GeSb6Te10 (R-3m): calculated and measured properties

Formation energy
- calculated, r2SCAN+rVV10: -0.122 eV/atom
- expt.: -191.51 kJ/mol, or -0.11676 eV/atom (formation enthalpy, layered tetradymite-like, 298 K, silver-saturated, extrapolated from 455-505 K, EMF of galvanic cells)

Density
- calculated, r2SCAN+rVV10: 6.34 g/cm³
- expt.: 6.512 g/cm³ (trigonal, X-ray density)